formula  space group  system  method  remark  surface energy [J/m2]
InAuCo  #156  (11-20) surface, film 6.7 angstroms in thickness  hybrid DFT (HSE06)  doubtful: it includes the strain energy of another functional's geometry  0.62
Al5Ni2Co2Ru  #38  (010) surface, film 6.0 angstroms in thickness  PET-OMat-S (machine-learned potential)  -  1.91
V4SiSe8  #216  (001) surface, film 5.0 angstroms in thickness  DFT (r2SCAN)  doubtful: the cells may be in different spin or electronic states, so their differences needn't come from the stated change  0.13
InScLa2O6  #14  (010) surface, film 5.7 angstroms in thickness  r²SCAN+D3(BJ)-ATM  doubtful  1.35
AlRu4Ta3  #166  (11-20) surface, film 10.9 angstroms in thickness  DFT (r2SCAN)  -  2.30
TaH2  #225  (111) surface, film 5.2 angstroms in thickness  hybrid DFT (HSE06)  doubtful: it includes the strain energy of another functional's geometry  1.20
SnCr4S8  #216  (110) surface, film 10.6 angstroms in thickness  HSE12s  doubtful: it includes the strain energy of another functional's geometry  1.05
AuV2S4  #44  (110) surface, film 9.2 angstroms in thickness  DFT (PBEsol)  -  1.10